Computed values

Compound, Symmetry, System, observed, Method, Remark, Result
BaSr4N2O2, C2/m, -, -, DFT (PBEsol), -, enthalpy of formation -1.4 eV/atom
CaMgPtGaO6, R3, -, -, DFT (PBEsol), -, D(E) averaged from about 0.4 eV below to about 0.4 eV above E_F 0.459 states/eV per atom; VRH shear modulus G 64.26 GPa; Young's modulus (Voigt–Reuss–Hill average) 171.3 GPa; second-order elastic constant C11 282.9 GPa; second-order elastic constant C12 148.7 GPa; second-order elastic constant C13 126.7 GPa
Hf2TiRu3Fe3Pb3, Imm2, -, -, DFT (PBEsol), -, Debye temperature Θ_D from the average sound velocity 345.4 K
Rb2NaRhI2Br4, C2/m, -, -, DFT (r2SCAN), doubtful, electron band mass 1.20 m₀
TiNbP2, P-3m1, -, -, hybrid DFT (HSE06), -, enthalpy of formation -1.1 eV/atom
Sc3IrGa2Al3, P-62m, -, -, DFT (r2SCAN), -, D_calc 5.753 g/cm^3; avg. NN distance r_NN 2.660 Å; lattice parameter a 6.656 Å; cell parameter along the c axis 4.118 Å; average of the 9 shortest interatomic distances from the Ir site 2.658 Å
CaMn2P2, P-3m1, "+1.5% uniaxial strain along [0001], other dimensions held", -, hybrid DFT (HSE06), doubtful, min. optical phonon freq. at Γ (imag. as negative) 122.7 1/cm
PbO, Pnma, under 1 GPa pressure, "PbO (tetragonal, P4/nmm) at ambient pressure: band gap = 1.9 eV (indirect)", EV93, -, computed band gap E_g 1.9 eV
ZnTi5, P-6m2, -, -, PET-MAD-S 1.6 (machine-learned potential), -, B_0 94 GPa
BaZnAsF, P4/nmm, -, -, hybrid DFT (HSE06), -, computed band gap E_g 1.0 eV
In5Ga2P5As2, R3m, -, -, DFT (r2SCAN), -, direction-averaged hole mass m_h (harmonic mean) 0.181 m₀
Au7Cu, Fm-3m, -, -, PET-OMat-S (machine-learned potential), without LO-TO splitting, ω_max(Γ) 154 1/cm
ScKSe2, R3m, -, -, DFT (PBEsol), -, volume per atom 28 Å^3/atom
HfNbC, Pmn2_1, -, -, r2SCAN+SOC, -, volume per atom 15 Å^3/atom
YAuSO, Cm, -, -, DFT (r2SCAN), -, maximum zone-centre phonon frequency ω_max of the modelled cell 539.7 1/cm
Bi2CuO4, P4/ncc, -, -, DFT-LDA, not the ground state, magnetic moment per atom 0.1 μ_B/atom